First-principles data

D03 TaW3 was studied in r2SCAN+rVV10, where its formation energy from the elements equals -0.09 eV atom⁻¹.